formula & symmetry & case & theory & remark & result & experimental value \\
\hline
SrCaIr3Rh & R-3m & R-3m order with 75% unlike pairs & PET-OMat-S (machine-learned potential) & - & transverse speed of sound in a polycrystal 2.038 km/s; elastic Debye temperature 256.5 K & - \\
rhombohedral Sc$_{4}$CdSb$_{4}$Se & #160 & - & r²SCAN & - & formation energy -0.68 eV/atom & - \\
cubic RhPbNaH$_{6}$ & #216 & - & GGA-PBEsol & - & formation energy -0.15 eV/atom & - \\
tetragonal Co$_{2}$AlTi & #123 & - & r²SCAN & - & longitudinal speed of sound in a polycrystal 7.054 km/s; transverse speed of sound in a polycrystal 4.102 km/s; elastic Debye temperature 587.6 K & - \\
cubic In$_{7}$Pd$_{3}$ & #229 & - & AM05 & doubtful & density of states within about 0.4 eV of the Fermi level 0.290 states/eV per atom & - \\
monoclinic IrCoGe$_{2}$ & #4 & [001] axis strained uniaxially by -0.8% & mBEEF & - & density of states within about 0.2 eV of the Fermi level 0.326 states/eV per atom & - \\
MnCo2Pt5 & Cmmm & - & r²SCAN & doubtful: it includes the strain energy of another functional's geometry & formation energy -0.25 eV/atom & - \\
rhombohedral LiAg2SbCl6 & R3 & - & GGA-PBEsol & - & electron effective mass 0.81 m_e & - \\
Nb2Cu3Al & P63/mmc & - & GGA-PBEsol & - & lattice constant a 4.928 Å; lattice constant c 7.888 Å; density 8.077 g/cm³; mean distance to the nearest neighbour 2.547 Å & - \\
triclinic Pb$_{4}$H$_{6}$Cl$_{10}$Si$_{4}$ & #2 & [100] axis strained uniaxially by -3.6% & TASK & - & theoretical smallest direct gap 2.814 eV & - \\
trigonal Ga$_{2}$B$_{2}$As$_{3}$Sb & #156 & - & HSE & - & lowest optical phonon at the zone centre (negative if imaginary) 42.61 cm⁻¹ & - \\
FeAgO4 & I-4 & +0.8% biaxial strain in the (100) plane & HSE & - & volume 15.3 Å³/atom & - \\
monoclinic ZnMgSr$_{4}$Sb$_{4}$ & #8 & biaxial ε$_{∥}$ = -0.75%, (001) plane & GGA-PBEsol & - & volume 32.0 Å³/atom & - \\
tetragonal In$_{2}$ZnNb$_{3}$ & #123 & - & GGA-PBEsol & - & volume 17.8 Å³/atom & - \\
tetragonal VLaS$_{4}$ & #88 & - & DFT-LDA & - & formation energy -1.34 eV/atom & - \\
tetragonal Bi$_{2}$MgO$_{6}$ & #136 & [110] axis strained uniaxially by -1.5% & HSE & - & theoretical smallest direct gap 1.073 eV & unstrained Bi2MgO6 (P42/mnm): optical gap 1.61 eV (diffuse reflectance) \\